First-principles data

According to N12, La2AsSe (space group P4/mmm) has a volume of 27.9 Å³ per atom. At the r2SCAN level, Ga3AlP2As2 (space group P3m1) (+2.4% [1-100] uniaxial strain, lateral dimensions fixed) shows a theoretical band gap of 1.20 eV. According to rVV10, Hg2CdSTe2 (space group Cm) (remark: doubtful: it includes the strain energy of another functional's geometry) has an energy of formation of -0.19 eV per atom. According to HSE06, Hf2TiTe6 (space group R-3) has a theoretical band gap of 0.00 eV.